Calculated properties

formula	symmetry	theory	total magnetic moment per atom [μB/atom]
Ti2V3C5	R-3m	r2SCAN	0.00